Simulation summary

An arsenic dopant on a selenium site in orthorhombic CuP2Se [Pbca, No. 61] was studied in r²SCAN+rVV10 with HSE06 band edges, where its emission width at 300 K (electron capture at charge 0) equals 0.20 eV.
A cobalt dopant on a gallium site in orthorhombic BaCaGa4O8 [Imm2, No. 44] was studied in r²SCAN with HSE06 band edges (remark: further charges may be stable), where its emission width at 300 K (electron capture at charge +1) equals 0.65 eV.